DFT results

Calculations on Ca on Zr's site next to Ta on Zr's site in monoclinic ZrO2 (P21/c) (in its lowest form at each charge) with DD-r2SCAN (remark: its two charges lie on unlike sites or axes; not checked against measurements) yield a (-/2-) thermodynamic transition level above the valence band edge of 5.37 eV, a pressure coefficient of ε(-1/-2) − EV of 16 meV/GPa and a d[EC − ε(-1/-2)]/dP of -14 meV/GPa. With DFT (r2SCAN), we obtain for gold substituting for cadmium in zinc-blende cadmium telluride (F4̄3m, No. 216) (net spin 1 μB at charge 0 and 0 μB at charge -1) (remark: this method missed its lab check) a (0/-) thermodynamic transition level above the valence band edge of 0.27 eV and a (0/-) thermodynamic transition level below the conduction band edge of 0.91 eV. In experiments on CdTe (F-43m), the defect level above the valence band is 263 meV (for Au, acceptor on Cd site, 1s3/2 ground state). With hybrid DFT (HSE06), we obtain for C on O's site in HfO2 (Pca21) (on the O site with 4 Hf neighbours at a mean 2.18 Å, net spin 1 μB at charge +3 and 0 μB at charge +2) (remark: it has rearranged away from the named sites) a (3+/2+) thermodynamic transition level above the valence band edge of 2.92 eV and a (3+/2+) thermodynamic transition level below the conduction band edge of 3.17 eV. With DFT (r2SCAN), we obtain for a single Ni impurity atom in amorphous BN with sp² bonding (mean over cells' lowest sites) (remark: not checked against measurements; the glass is a bond-switching model) a (+/0) thermodynamic transition level above the valence band edge of 1.07 eV.